When CrAlSbO₆ (P-31c) is calculated with DFT-PBE, the theoretical density is 5.42 g/cm3, the atomization energy per atom is 5.06 eV/atom and the DOS(EF) is 0.31 per eV per atom.
When BiAgS2 (phase not stated) is measured, the density is 7.02 g/cm³ (300 K, X-ray density). We ran r²SCAN+D4 on BiAgS₂ (P-3m1) and found that its theoretical density is 7.08 g/cm3.
Experiment gives SbTeI (orthorhombic) a density of 5.96 g/cm³ (X-ray density). When SbTeI (C2/m) is calculated with DFT-PBE, the theoretical density is 5.24 g/cm3, the energy above the lowest-energy combination of other phases is 18 meV per atom and the atomization energy per atom is 2.38 eV/atom.
When Si₃AsP₂ (P-62m) is calculated with r²SCAN+rVV10, the theoretical density is 2.65 g/cm3, the energy above the lowest-energy combination of other phases is 24 meV per atom and the atomization energy per atom is 4.23 eV/atom.
When BaMoP₂O₈ (C2/m) is calculated with r²SCAN+rVV10, the theoretical density is 4.22 g/cm3, the energy above the lowest-energy combination of other phases is -7 meV per atom and the atomization energy per atom is 5.81 eV/atom.
When Ca5Pt2Al (I4/mcm) is calculated with DFT (r2SCAN), the theoretical density is 4.98 g/cm3, the energy above the lowest-energy combination of other phases is 188 meV per atom, the atomization energy per atom is 3.70 eV/atom and the DOS(EF) is 0.64 per eV per atom.
When MgSr₂Ge₂O₇ (P-42₁m) is calculated with DFT (r2SCAN), the theoretical density is 4.27 g/cm3, the energy above the lowest-energy combination of other phases is -10 meV per atom and the atomization energy per atom is 5.36 eV/atom.
When YTaO3(TeO3) (P21/m) is calculated with DFT-PBE, the theoretical density is 5.30 g/cm3, the energy above the lowest-energy combination of other phases is 87 meV per atom and the atomization energy per atom is 6.14 eV/atom.
When PbCdSr (Pnma) is calculated with DFT (r2SCAN), the theoretical density is 7.40 g/cm3, the energy above the lowest-energy combination of other phases is 14 meV per atom, the atomization energy per atom is 2.45 eV/atom and the DOS(EF) is 0.19 per eV per atom.
We ran DFT (r2SCAN) on Pt₈GdSrB₂ (P6/mmm) and found that its theoretical density is 15.41 g/cm3, its atomization energy per atom is 6.07 eV/atom and its DOS(EF) is 0.31 per eV per atom.
When GaRh₆VH₂ (Fm-3m) is calculated with DFT (r2SCAN), the theoretical density is 10.80 g/cm3, the atomization energy per atom is 4.78 eV/atom and the DOS(EF) is 0.42 per eV per atom.
We ran DFT (r2SCAN) on Co₆Ta₅Hf₂ (R-3m) and found that its theoretical density is 14.32 g/cm3, its energy above the lowest-energy combination of other phases is 95 meV per atom, its atomization energy per atom is 6.39 eV/atom and its DOS(EF) is 0.79 per eV per atom.
When Ga₃Fe₆Co₃O₁₆ (Pm) is calculated with r²SCAN+U, the theoretical density is 5.52 g/cm3 and the energy above the lowest-energy combination of other phases is 14 meV per atom.
When Be₂Zr₂Te (R-3m) is calculated with rev-vdW-DF2, the theoretical density is 6.16 g/cm3 and the DOS(EF) is 0.407 per eV per atom.
As measured, V2O5 (Pmmn) has a density of 3.36 g/cm³ (293 K) and a cohesive energy of 5.68 eV per atom (atomization enthalpy at 298 K, from measured heats, thermochemical cycle). When B-V2O5 (C2/c) is calculated with DFT (r2SCAN), the theoretical density is 4.23 g/cm3, the energy above the lowest-energy combination of other phases is 47 meV per atom and the atomization energy per atom is 5.79 eV/atom.
We ran r²SCAN+U on CrOBr (Pmmn) and found that its theoretical density is 4.51 g/cm3 and its energy above the lowest-energy combination of other phases is 53 meV per atom.
When Li2BaF4 (I-42d) is calculated with DFT (r2SCAN), the theoretical density is 3.80 g/cm3, the energy above the lowest-energy combination of other phases is 109 meV per atom and the atomization energy per atom is 4.75 eV/atom.
When PtNi₂CaO₆ (C2) is calculated with DFT (r2SCAN), the theoretical density is 6.11 g/cm3 and the atomization energy per atom is 4.82 eV/atom.
When MnPO4 (purpurite, Pnma) is measured, the density is 3.4 g/cm³. When MnPO₄ (Cmcm) is calculated with DFT-PBE, the theoretical density is 3.70 g/cm3, the energy above the lowest-energy combination of other phases is 13 meV per atom, the atomization energy per atom is 5.26 eV/atom and the DOS(EF) is 0.10 per eV per atom.
We ran r²SCAN+U+rVV10 on Mn₂Ca₂AsCl₅ (P-3m1) and found that its theoretical density is 2.93 g/cm3 and its energy above the lowest-energy combination of other phases is -27 meV per atom.
When Co₃Cu₃O₈ (Imm2) is calculated with DFT (r2SCAN), the theoretical density is 6.13 g/cm3, the energy above the lowest-energy combination of other phases is 44 meV per atom, the atomization energy per atom is 4.48 eV/atom and the DOS(EF) is 0.38 per eV per atom.
We ran DFT (r2SCAN) on NbGdN₂ (R-3m) and found that its theoretical density is 9.22 g/cm3, its energy above the lowest-energy combination of other phases is 70 meV per atom, its atomization energy per atom is 6.50 eV/atom and its DOS(EF) is 0.36 per eV per atom.
When AlKCs₂F₆ (R-3m) is calculated with DFT (r2SCAN), the theoretical density is 3.98 g/cm3, the energy above the lowest-energy combination of other phases is 40 meV per atom and the atomization energy per atom is 4.53 eV/atom.
We ran DFT-PBE on orthorhombic perovskite HfBaS₃ and found that its theoretical density is 5.50 g/cm3, its energy above the lowest-energy combination of other phases is -20 meV per atom and its atomization energy per atom is 5.36 eV/atom.